Computed values

Compound; Method; Remark; Substitutional Si energy relative to the most stable Si site there [eV]; E(Si_Ru + V_Ru pair) − E(most stable Si state there) [eV]
Si diffusion along the (11-21)[1-100] symmetric tilt grain boundary in hcp Ru; GGA-PBEsol; the same calculation in r2SCAN missed its lab check; 0.00; 1.88